Simulation summary

formula, case, theory, result
gaseous SiCl(OMe)⁺, "doublet, cation of: chloro(methoxo)silicon", ωB97X-D3(BJ), Hirshfeld charge of the silicon atom 0.75 e; Hirshfeld charge of the chlorine atom 0.12 e; charge on the MeO ligand from Hirshfeld population analysis 0.12 e; Hirshfeld atomic spin population of silicon 0.69; Hirshfeld atomic spin population of chlorine 0.17; integrated spin density on the MeO moiety (Hirshfeld partitioning) 0.14
gaseous Si(iPr)F2, name: difluoro(isopropyl)silicon, ωB97X-D3(BJ), Hirshfeld charge of the silicon atom 0.41 e; Hirshfeld charge on the isopropyl group -0.01 e; Hirshfeld atomic charge of each F -0.20 e; Hirshfeld atomic spin population of silicon 0.73; Hirshfeld spin population on the isopropyl ligand 0.15; Hirshfeld spin population ρ_spin of each F 0.06
gaseous SiMe2(NCO), name: (isocyanato)dimethylsilicon, ωB97X-D3(BJ), Hirshfeld charge of the silicon atom 0.36 e; Hirshfeld fragment charge per coordinated methyl group -0.07 e; Hirshfeld charge on the isocyanato ligand -0.23 e; Hirshfeld atomic spin population of silicon 0.71; Hirshfeld fragment spin population per methyl ligand 0.09; Hirshfeld spin population on the isocyanato ligand 0.10
gaseous SiH2F⁻, "singlet, anion of: fluorosilyl radical", ωB97X-D3(BJ), Hirshfeld charge of the silicon atom -0.32 e; Hirshfeld atomic charge of each H -0.18 e; Hirshfeld charge of the fluorine atom -0.33 e
gaseous Si(CF3)Cl, name: chloro(trifluoromethyl)silicon, ωB97X-D3(BJ), Hirshfeld charge of the silicon atom 0.30 e; q_Hirshfeld(CF3) -0.20 e; Hirshfeld charge of the chlorine atom -0.10 e
gaseous SiF(NCO)⁺, "doublet, cation of: fluoro(isocyanato)silicon", ωB97X-D3(BJ), Hirshfeld charge of the silicon atom 0.93 e; Hirshfeld charge of the fluorine atom -0.08 e; Hirshfeld charge on the isocyanato ligand 0.15 e; Hirshfeld atomic spin population of silicon 0.75; Hirshfeld atomic spin population of fluorine 0.09; Hirshfeld spin population on the isocyanato ligand 0.16
gaseous SiMeI3⁻, "doublet, anion of: triiodo(methyl)silane", ωB97X-D3(BJ), Hirshfeld charge of the silicon atom 0.10 e; Hirshfeld charge of the methyl ligand -0.18 e; minimum Hirshfeld atomic charge q(I) -0.34 e; max. Hirshfeld charge on one I atom -0.24 e; Hirshfeld atomic spin population of silicon 0.39; Hirshfeld spin on the Me ligand 0.03
gaseous SiFCl⁻, "doublet, anion of: chlorofluorosilylene", ωB97X-D3(BJ), Hirshfeld charge of the silicon atom -0.31 e; Hirshfeld charge of the fluorine atom -0.30 e; Hirshfeld charge of the chlorine atom -0.39 e; Hirshfeld atomic spin population of silicon 0.86; Hirshfeld atomic spin population of fluorine 0.06; Hirshfeld atomic spin population of chlorine 0.08